DFT results

AlGeMo (P3_212) was studied in r2SCAN, where its bulk resistivity times mean free path along the axis where the product is largest equals 23.5 ×10⁻¹⁶ Ω m².
C6H9N2O5P (Cc) was studied in HSE06, where its calculated VBM–CBM gap equals 4.55 eV.
C10H10BrO5P (P-1) was studied in r2SCAN+rVV10, where its rigidity modulus equals 7.8 GPa, its elastic modulus equals 20.3 GPa, its lateral contraction ratio ν equals 0.31, its density equals 1.99 g/cm³, its incompressibility K equals 13.6 GPa and its universal anisotropy index A^U equals 6.7.
Ag4Zn (R-3m) was studied in r2SCAN, where its first-neighbor distance r(Ag–Zn) equals 2.75 Å and its dNN(Ag–Ag) equals 2.89 Å.
Within r2SCAN+rVV10, Sr3SnBi4 (Pmn21) is found to have an electric field gradient Vzz at Sn of 6.40 ×10²¹ V/m² and an asymmetry parameter η of the Sn EFG tensor of 0.07.
Within r2SCAN, Na6O4Ra (P4_2/nmc) is found to have an average QTAIM charge of Na of 0.83 e, an average QTAIM charge of Ra of 1.40 e and an average QTAIM charge of O of -1.59 e.
KO7ScSi2Sr (P2_1/c) was studied in r2SCAN shifted to the HSE06 gap, where its refractive index extrapolated to infinite wavelength equals 1.70, its optical dielectric constant equals 2.90, its RI at 589 nm equals 1.72, its static electronic birefringence equals 0.030, its Δn at 589 nm equals 0.032 and its Abbe number equals 57.
Bi5La3Mg (P6_3/mcm) was studied in r2SCAN+rVV10, where its rigidity modulus equals 16.0 GPa, its elastic modulus equals 43.9 GPa, its lateral contraction ratio ν equals 0.37, its density equals 9.06 g/cm³, its incompressibility K equals 55.9 GPa and its universal anisotropy index A^U equals 0.94.
Within r2SCAN, the 119Sn Mössbauer spectrum of AlSn2Y2 (Immm) is found to have a δ(Sn) relative to CaSnO3 or SnO2 of 1.89 mm/s, a Sn quadrupole splitting of -1.56 mm/s, an electric field gradient Vzz at Sn of 16.6 ×10²¹ V/m² and an asymmetry parameter η of the Sn EFG tensor of 0.92.
Ni2ScSi2 (I4/mmm) was studied in r2SCAN, where its n(Sc 3d) per atom summed over filled states equals 1.9, its barycentre of the filled part of the Sc 3d band referenced to the Fermi energy equals -2.24 eV, its n(Ni 3d) per atom summed over filled states equals 8.9, its barycentre of the filled part of the Ni 3d band referenced to the Fermi energy equals -2.50 eV, its n(Si 3p) per atom summed over filled states equals 3.2 and its barycentre of the filled part of the Si 3p band referenced to the Fermi energy equals -3.94 eV.
BMgO5V2 (Pbam) was studied in r2SCAN+U, where its electron effective mass along the c axis equals 2.2 mₑ and its a-axis electron effective mass equals 13 mₑ.
Cu3GaLa2 (Pmm2) was studied in r2SCAN, where its n(La 5d) per atom summed over filled states equals 2.3, its barycentre of the filled part of the La 5d band referenced to the Fermi energy equals -2.22 eV, its n(La 4f) per atom summed over filled states equals 0.2, its barycentre of the filled part of the La 4f band referenced to the Fermi energy equals -1.62 eV, its n(Cu 3d) per atom summed over filled states equals 9.7 and its barycentre of the filled part of the Cu 3d band referenced to the Fermi energy equals -3.18 eV.
Within r2SCAN, HfZr2Ni4P4 (Pm) is found to have a CIELAB lightness L* of 76, a CIE a* of -2, a CIELAB b* of 3 and a metric chroma C*ab of 4.
Al2SeSCl2 (Cm) was studied in r2SCAN+rVV10, where its E_form equals -1.43 eV per atom.
B7IrSc3 (Cmcm) was studied in r2SCAN, where its bulk resistivity times mean free path along the axis where the product is largest equals 35.2 ×10⁻¹⁶ Ω m².
Within r2SCAN, ZnCo4Se8 (F-43m) is found to have a C11 of 99.6 GPa, a C12 of 55.9 GPa and a C44 of 16.5 GPa.
Within r2SCAN+rVV10, C17H13NO4Ti (P2_1) is found to have an E_form of -0.30 eV per atom.
Within r2SCAN, PtTa (P4/mmm) is found to have a dNN(Pt–Pt) of 2.80 Å and a dNN(Ta–Ta) of 2.80 Å.
C7H15NO3 (P2_1) was studied in r2SCAN+rVV10, where its C11 equals 30.2 GPa, its C12 equals 12.4 GPa, its C13 equals 16.6 GPa, its C22 equals 18.8 GPa, its C23 equals 8.7 GPa and its C33 equals 30.7 GPa.
Within r2SCAN+rVV10, ScTe5Y4 (I4/m) is found to have a bulk resistivity times mean free path along the axis where the product is largest of 16.2 ×10⁻¹⁶ Ω m².
Within r2SCAN+U, CsNiO8Se2 (R-3) is found to have a mean Bader basin volume V_Bader of Cs of 37.3 Å^3, a mean Bader basin volume V_Bader of Ni of 7.6 Å^3, a mean Bader basin volume V_Bader of Se of 8.4 Å^3 and a mean Bader basin volume V_Bader of O of 15.4 Å^3.
K2O6Pt2Zn (C2/m) was studied in r2SCAN, where its electric field gradient Vzz at K equals -4.33 ×10²¹ V/m², its asymmetry parameter η of the K EFG tensor equals 0.09, its K NQCC (absolute value) equals 6.32 MHz, its highest nuclear quadrupole resonance frequency of potassium equals 3.16 MHz, its electric field gradient Vzz at Zn equals 4.68 ×10²¹ V/m² and its asymmetry parameter η of the Zn EFG tensor equals 0.03.
Within r2SCAN+U, Ag2CrF6 (P-1) is found to have a current spin polarization of 100 %.
Within r2SCAN, AgAl2La6 (Immm) is found to have a DOS(EF) of 1.05 per eV per atom.
Ca2In3Zn (Cm) was studied in r2SCAN, where its CIELAB lightness L* equals 82, its CIE a* equals 0.00, its CIELAB b* equals 0.00 and its metric chroma C*ab equals 1.
CsKSn2O3 (R-3m) was studied in r2SCAN+rVV10, where its first-neighbor distance r(Sn–O) equals 2.04 Å, its first-neighbor distance r(K–O) equals 3.02 Å and its first-neighbor distance r(Cs–O) equals 3.14 Å.
Within r2SCAN+rVV10, CsI8In2Tl (R-3) is found to have an E_form of -0.85 eV per atom.
Within r2SCAN, Ba2Ge6Pd (P-3m1) is found to have a ratio of absorption cross-section to particle volume for a small sphere suspended in water at wavelengths of 400 to 700 nm of 15 μm²/μm³ and a ratio of absorption cross-section to particle volume for a small sphere suspended in water at wavelengths of 700 to 1350 nm of 4.5 μm²/μm³.
AgBi2S5Sb (Cmc2_1) was studied in r2SCAN+rVV10 shifted to the HSE06 gap, where its calculated absorption edge offset above Eg equals 0.11 eV, its photon energy at which the direct absorption coefficient reaches 10 μm⁻¹ equals 2.20 eV, its direct absorption coefficient at 589 nm equals 8.3 per μm and its photovoltaic efficiency limit of a 0.5 μm film from direct optical transitions equals 28.3 %.
Ag5Ca6Pt (Cmmm) was studied in r2SCAN, where its ε1 at 633 nm equals -10 and its ε″(633 nm) equals 8.9.
Within r2SCAN, IrNi4W (F-43m) is found to have a bare plasma frequency ωpl of 3.38 eV, a r.m.s. Fermi speed of 2.40 ×10⁵ m/s, a ρλ of 11.5 ×10⁻¹⁶ Ω m² and a current spin polarization of 8 %.
Within r2SCAN+rVV10 shifted to the HSE06 gap, C24H16Cl2CuN2O4 (P-1) is found to have a refractive index extrapolated to infinite wavelength of 1.78, an optical dielectric constant of 3.18, a RI at 589 nm of 1.83, a static electronic birefringence of 0.267, a Δn at 589 nm of 0.293 and an Abbe number of 24.